Simulation summary

DFT-r2SCAN gives triclinic SrAg₂SiO₃Se in P1 a hole effective mass mh* harmonically averaged over directions of 0.843 m0.